DFT results

[HSE06] monoclinic MoPAs in C2/m, no. 12: calculated band gap = 0.00 eV
[PBEsol+SOC] tetragonal IrNiCu in I4mm, no. 107: calculated band gap = 0.00 eV
[HSE06] monoclinic YAgSe2 in C2, no. 5, keeping the YAgS2 lattice: calculated band gap = 1.40 eV
[HSE06] orthorhombic WIr2 in Cmcm, no. 63, keeping the WNi2 lattice: calculated band gap = 0.00 eV